First-principles data

crystal  symmetry  functional  surface energy [J m-2]
TiV2Mo3B4 (122)  #38  r²SCAN  3.22